Calculated properties

BaCd$_{15}$O$_{16}$ (space group Im$\bar{3}$m) was studied in HSE06 hybrid DFT, where its density equals 8.00 g cm⁻³ and its decomposition energy ΔE$_{d}$ (compound minus competing phases) equals 30 meV atom⁻¹. Nb$_{4}$AlC$_{3}$ MAX phase was studied in r2SCAN meta-GGA, where its mean atomic volume equals 13.0 Å^3/atom. TiGe (space group Pnma) was studied in r2SCAN meta-GGA, where its lowest Drude plasma frequency in any crystal direction equals 1.98 eV, its intraband plasma frequency maximised over crystal directions equals 2.06 eV, its ω$_{p}$ (E ∥ a) equals 1.98 eV, its plasma frequency along the b axis equals 2.01 eV, its intraband plasma frequency for c-axis polarisation equals 2.06 eV and its rms electron velocity at the Fermi level equals 3.53 10⁵ m/s. Y$_{2}$OsC$_{2}$ (space group Pnma) was studied in r²SCAN+rVV10, where its modulus of rigidity (G) equals 81 GPa and its Young modulus equals 205 GPa. A neutral Se vacancy in CsAgSe4 (space group P212121) was studied in r²SCAN+rVV10, where its total magnetic moment change ΔM upon vacancy formation equals 0.00 Bohr magnetons. Sr2AuN (space group Cmcm) was studied in r2SCAN meta-GGA, where its Wulff shape elongation equals 1.16, its flatness of the equilibrium crystal habit equals 1.112, its Wulff area fraction of the main facet family equals 37 %, its weighted surface energy γ̄ (Wulff shape) equals 0.56 J/m^2, its energy of formation of a 5 nm nanocrystal equals -0.634 eV per atom and its sphericity (Wulff construction) equals 0.87. Within DFT (PBEsol), the (210) face of CaMoO$_{3}$ (space group Pnma) is found to have a specific surface energy of 1.37 J/m^2. Within r²SCAN+rVV10, Ti2VIn (space group Cmcm) (remark: the magnetic order is undecided) is found to have a magnetic moment of 0.00 μ_B/atom. Within r2SCAN meta-GGA, CaPd2Zn9 (space group I41/amd) is found to have a K$_{0}$ of 95 GPa. Within r2SCAN meta-GGA, Gd3ScTa12O36 (space group Cm) is found to have a modulus of rigidity (G) of 86 GPa and a Young modulus of 213 GPa. Within B3LYP, Zn$_{15}$SiO$_{16}$ (space group Cm) is found to have a mean atomic volume of 12.4 Å^3/atom. Within r²SCAN+rVV10, MgInBr3 (space group Pnma) is found to have a ΔE$_{f}$ of -1.32 eV per atom. Within HSE06+D3, CuAl$_{5}$Te$_{8}$ (space group P$\bar{4}$2m) is found to have a magnetic moment of 0.00 μ_B/atom. Ag$_{4}$SiO$_{4}$ (space group P4$_{2}$/n) was studied in a fit to the RPA's screening (on r²SCAN's bands), where its range-separation parameter of the model dielectric function equals 1.36 Å⁻¹. Within r2SCAN meta-GGA, the (001) face of NaRuAs (space group P4/nmm) (remark: on (001), C next to Na, H to Na and Ru) is found to have a r2SCAN E$_{act}$ for CH$_{4}$_ads dissociation of 2.27 eV, a kinetic barrier to dissociative adsorption of CH$_{4}$ gas with the r2SCAN meta-GGA of 2.178 eV, an adsorption energy ΔE$_{ads}$ of CH$_{4}$ dissociated into neighboring fragments, calculated with r2SCAN of 2.16 eV and a transition-state energy E$_{TS}$ for dissociative adsorption of CH$_{4}$ (r²SCAN) of 2.18 eV. LaAuO$_{2}$ (space group P6$_{3}$/mmc) was studied in HSE06 hybrid DFT, where its calculated VBM–CBM gap equals 3.79 eV. GaBr (space group Cmcm) was studied in HSE06 hybrid DFT, where its calculated VBM–CBM gap equals 1.91 eV. Within DD-RSH-CAM with spin-orbit coupling, InGa$_{2}$AlO$_{6}$ (space group P$\bar{1}$) is found to have an offset of the lowest direct gap above the band gap calculated with DD-RSH-CAM of 0.05 eV. Within HSE06 hybrid DFT, Tb3GaS2 (space group C2/m) (remark: 4f moments left out) is found to have a magnetic moment of 0.00 μ_B/atom. ScHfN2 (space group R-3m) was studied in r2SCAN meta-GGA, where its density equals 9.11 g cm⁻³, its decomposition energy ΔE$_{d}$ (compound minus competing phases) equals -4 meV atom⁻¹, its energy of cohesion equals 7.13 eV per atom and its DOS at E$_{F}$ equals 0.22 per eV per atom. The (001) face of NaInSb (space group C2/m) was studied in the study of adsorption in HSE06+D4 (starting from r²SCAN's structures) (remark: at this coverage), where its hydrogen adsorption energy E$_{ads}$ at the HSE06-D4 level equals 0.94 eV and its ΔΔE_ads(H − CO) with the D4-corrected HSE06 hybrid functional equals 1.17 eV. Within r²SCAN+U, MnFeGaO$_{4}$ (space group Imma) is found to have a density of 5.33 g cm⁻³ and a decomposition energy ΔE$_{d}$ (compound minus competing phases) of 64 meV atom⁻¹. BaZnS2 (space group Pnma) was studied in HSE06 hybrid DFT, where its calculated VBM–CBM gap equals 2.87 eV. Within r2SCAN meta-GGA, ilmenite CdSnO3 (space group R-3) is found to have a ΔE$_{f}$ of -1.64 eV per atom.